MgLa2Y (C2/m), neutral Mg-on-Y antisite, 32-atom cell by LDA -> N(E) within ~0.4 eV of E$_F$ 1.196 states/eV per atom
Ca4Cu (P-1) by vdW-DF3-opt2 -> N(E) within ~0.4 eV of E$_F$ 1.012 states/eV per atom
Hf$_4$FePt (P4/mcc, no. 124), substitutional osmium impurity at the iron site, sublattice concentration 1/4 by r²SCAN -> N(E) within ~0.4 eV of E$_F$ 0.938 states/eV per atom
Mn4C (Pm-3m), neutral Mn vacancy (12-fold site), 40-atom cell by HSE03 -> N(E) within ~0.4 eV of E$_F$ 0.569 states/eV per atom, spin polarization near the Fermi level -56.07 %, total spin magnetic moment of the cell 115.3 μ_B, maximum site-projected spin moment 4.250 μ_B
La$_2$Pd$_2$PAsO$_2$ (P4mm, no. 99) by HSE -> N(E) within ~0.4 eV of E$_F$ 0.290 states/eV per atom
Sn$_3$Si$_4$C$_3$ (P1, no. 1), substitutional phosphorus impurity at the carbon site (site 3 of 3), sublattice concentration 1/9 by GGA-PBEsol -> N(E) within ~0.4 eV of E$_F$ 0.222 states/eV per atom
Zr$_3$Ti$_5$Au$_2$Ag$_2$ (Imm2, no. 44) by TM -> N(E) within ~0.4 eV of E$_F$ 0.771 states/eV per atom
Co4NiSi5 (P4/m), Pt substituting for Ni, 1 in 4 by r²SCAN (remark: doubtful: the cells may differ in a second way, such as a distortion that only some of them made, so their differences needn't come from the stated change) -> N(E) within ~0.4 eV of E$_F$ 0.388 states/eV per atom, spin polarization near the Fermi level -27.06 %, total spin magnetic moment of the cell 9.992 μ_B, maximum site-projected spin moment 1.054 μ_B
A15 V$_3$Sn, substitutional titanium impurity at the vanadium site, sublattice concentration 1/24 by r²SCAN -> N(E) within ~0.4 eV of E$_F$ 1.263 states/eV per atom
CaLa$_2$CBi (P4/mmm, no. 123), neutral bismuth-on-calcium antisite, supercell size: 30 atoms by r²SCAN+SOC -> N(E) within ~0.4 eV of E$_F$ 0.373 states/eV per atom
CrGaAl$_2$ (I4/mmm, no. 139), substitutional titanium impurity at the chromium site, sublattice concentration 1/8 by SOGGA11 -> N(E) within ~0.4 eV of E$_F$ 0.468 states/eV per atom, spin polarization near the Fermi level 4.10 %, maximum site-projected spin moment 1.592 μ_B
CaRuCoSi2 (I-4m2), neutral Ca vacancy, 25-atom cell by r²SCAN-L -> N(E) within ~0.4 eV of E$_F$ 0.493 states/eV per atom